First-principles data

When the reaction Si-C + H2S → Si-SH + H-C of one molecule with one Si-C bond in amorphous Si₄₂C₁₀O₆₄ cell representing H-free SiOC with 9 at.% C (scissile bond 2.05 Å, one site picked for a low-lying TS, Si reaction center bound to 2 O and 2 C, departing C bound to 4 Si at 100°, 101° and 113° from the scissile bond) is calculated with transition-state theory on r2SCAN+rVV10 (remark: not checked against measurements; the glass is a bond-switching model; no tunnelling or back reaction), the log10 of the pre-exponential factor in s⁻¹ at 900 °C, including the zero-point contribution is 10.2.